First-principles data

4H-carborundum [P6_3mc], complex of Be substituting for Si and Cl substituting for C, 4H polytype, charge 0, spin 1/2, on the hexagonal site of C and the quasi-cubic site of Si, about C1 symmetry, nucleus: Si with 4 C at 1.88 to 1.89 Å and 1 Si at 2.63 Å, 2.63 Å from the atom with the most spin / PBEsol on HSE06 geometries (remark: rough, as it's sensitive to the k-mesh; the isotropic part lacks core polarization) / Fermi-contact hyperfine coupling a for silicon-29 -44.0 MHz / ²⁹Si dipolar hyperfine coupling T (A∥ = a_iso + 2T) -1.52 MHz
Si (elemental silicon), complex of a substitutional In atom and Ni at an interstitial site, charge 0, spin 1/2, about Cs symmetry, nucleus: Si with 4 Si at 2.36 Å, 5.89 Å from the atom with the most spin, mean of 2 alike / PBEsol on HSE06 geometries (remark: the isotropic part lacks core polarization) / Fermi-contact hyperfine coupling a for silicon-29 -14.8 MHz / ²⁹Si dipolar hyperfine coupling T (A∥ = a_iso + 2T) -2.82 MHz